DFT results

compound; space group; method; remark; energy of mixing from BaO and CaO in the Fm-3m structure [meV/atom]
BaCa3O4; Pm-3m, cubic; SevenNet-0 (machine-learned potential); doubtful: the cell and its end members may not have kept one structure; 186.4